DFT results

Ge1 In2 Te1 [I-42d, tetragonal], at 300 kelvin by r²SCAN+rVV10 -> third-order anharmonic force in classically sampled thermal configurations as a percent of the harmonic force 20, percentage share of four-phonon interactions in the scattering of heat-conducting phonons 23, percent of lattice heat conduction due to interband phonon tunneling 2